{"compound": "ordered Cs0.5K0.5InPb", "space_group": "P4mm", "system": "[100], [001] shear strain component = +1.12%", "method": "MACE-MPA-0 (machine-learned potential)", "strain energy [meV per atom]": 0.096, "σ_shear [GPa]": 0.073}